Calculated properties

Nb₃Ru₂Mo₄ (No. 164)
functional: r²SCAN
remark: doubtful
electronic DOS in a window of about ±0.2 eV centered on the Fermi energy: 0.911 states/eV per atom

AlSiS (No. 166), (0001) biaxial strain, ε = -0.75%
functional: PBEsol on HSE06 bands with spin–orbit coupling
electron mobility at 300 K averaged over directions in the strained plane: 71.65 cm² V⁻¹ s⁻¹
p-type carrier mobility at 300 K (orientational average): 103.9 cm² V⁻¹ s⁻¹
average hole mobility in the strained plane at 300 K: 155.8 cm² V⁻¹ s⁻¹

SrZnSn (P63/mmc)
functional: r2SCAN-L
electronic DOS in a window of about ±0.2 eV centered on the Fermi energy: 0.231 states/eV per atom

ZnSiAs₂ (No. 160), (112̄0) biaxial strain, ε = +2%
functional: WC
electronic DOS in a window of about ±0.2 eV centered on the Fermi energy: 0.154 states/eV per atom
mean magnitude of the group velocity on the Fermi surface: 4.339 10⁵ m/s